formula; system; method; isotropic elastic dipole in charge state 0 (positive for lattice expansion) [eV]
diamond cubic silicon; sulfur substitutional (SSi), lowest-energy structure taken separately for each charge; HSE06 hybrid DFT; -0.8